First-principles data

Within r²SCAN, a (001) slab of SnInPt2Ba [P21/m] (outermost layer Ba, subsurface Pt) is found to have a work function φ of 1.73 eV.
Within r²SCAN, the (0001) surface of HoNiAl [P-62m] (ending in Ho3Ni over Ni2Al3) is found to have a work function φ of 3.26 eV.
The (001) surface of Pd2Al [Pnma] (ending in Pd over Al) was studied in r²SCAN, where its work function φ equals 4.55 eV.
Within r²SCAN, a (20-1) slab of Mn3WSc2 [C2/m] (outermost layer Sc, subsurface W) is found to have a work function φ of 3.48 eV.
Within r²SCAN, a (10-11) slab of Al3NiZr2 [R-3m] (outermost layer NiAl2, subsurface Zr) is found to have a work function φ of 4.59 eV.
A (10-11) slab of Ni3Mg2Si Laves phase (outermost layer a half-occupied layer of Ni, subsurface Mg) was studied in r²SCAN, where its work function φ equals 3.43 eV.
A (10-10) slab of Ir2MgBa3O9 [P63/mmc] (outermost layer a half-occupied layer of Ba2Mg2, subsurface O) was studied in r²SCAN, where its work function φ equals 2.94 eV.
Within r²SCAN, a (001) slab of Zn5PdY6 [Immm] (outermost layer Y2PdZn, subsurface Y2Zn2) is found to have a work function φ of 3.49 eV.
Within r²SCAN, a (001) slab of Mo3U2Si4 [P21/c] (outermost layer Mo, subsurface U) is found to have a work function φ of 3.40 eV.
A (10-1) slab of FeBiLaCaO6 [Pc] (outermost layer O, subsurface O, O and Ca) was studied in r²SCAN, where its work function φ equals 4.47 eV.
A (10-11) slab of Hf5Ga2N3 [R-3m] (outermost layer Hf, subsurface N, Ga, Hf and Hf) was studied in r²SCAN, where its work function φ equals 3.57 eV.
Within r²SCAN, the (100) surface of Sc5Rh4Si10 [P4/mbm] (ending in half a plane of ScSi2 over Rh, Si, Sc, Si, Si, Sc, Si, Rh, Rh, Si, Sc, Si, Si, Sc, Si, Rh, ScSi2 and Rh) is found to have a work function φ of 4.18 eV.